With r2SCAN, we obtain for Mg2AgBi [P4/mmm] a permittivity at 633 nm (ε1) of -10 and a permittivity at 633 nm (ε2) of 21.